Simulation summary

| Formula | Symmetry | Functional | Result |
|---|---|---|---|
| Cu3Ti | Pmmn, no. 59 | r²SCAN | highest mode slope 3.5 cm-1/GPa; highest mode Gruneisen parameter 2.00; least Gruneisen parameter of modes from 50 cm-1 1.4; bulk modulus 158 GPa |
| PPtSc | Pnma, no. 62 | r²SCAN | highest mode slope 3.9 cm-1/GPa; highest mode Gruneisen parameter 1.49; bulk modulus 146 GPa |